| compound | space group | method | remark | result |
|---|---|---|---|---|
| TiReS2Te2 | P-6m2, no. 187 | PBE+D3(BJ) | - | mass per unit volume 7.262 g cm⁻³; average nearest-neighbour interatomic distance 2.577 Å; a-axis lattice constant 3.382 Å; cell length c 12.78 Å; Ti-site bond length averaged over the 6 nearest neighbours 2.741 Å |
| SrHfRu2Si2 | P4mm, no. 99 | DFT-LDA | doubtful: it includes the strain energy of another functional's geometry | enthalpy of formation -0.51 eV/atom |